DFT results

Compound; System; Functional; Remark; Energy required to desorb the gaseous product [eV]
amorphous TiO2 with 4.1 OH per nm²; reaction Mo(C6H6)2 → Mo(C6H6)* + C6H6, 1.46 nm² cell; rev-vdW-DF2//r2SCAN+rVV10; "not checked against measurements; its electronic state is in doubt; one patch of a glass that a learned potential made"; 0.49
bare amorphous HfO2; reaction Ru(tmm)(CO)3 → Ru(tmm)(CO)2* + CO (Ru(tmm)(CO)3 = tricarbonyl(trimethylenemethane)ruthenium), 1.19 nm² cell; rev-vdW-DF2//r2SCAN+rVV10; "this method missed its lab check on desorption; one patch of a glass that a learned potential made"; 0.22